{"formula": "an O vacancy with added NH near the interface of amorphous HfO2 on amorphous In2O3", "case": "1.0 Å into the amorphous HfO2 from interface 1", "xc": "DFT (r2SCAN)", "remark": "one site in one model; a metastable level in HSE06; the passivant doesn't stay bonded at the defect; the same calculation in HSE06 missed its lab check", "thermodynamic transition level ε(+2/+1) relative to the valence band maximum of amorphous In2O3 [eV]": 0.55}